Crystal, System, Theory, Bader charge on Sr for defect charge state q = 0 [e]
tetragonal lead titanium oxide, strontium atom occupying a lead lattice site (Sr_{Pb}), r2SCAN meta-GGA, 1.64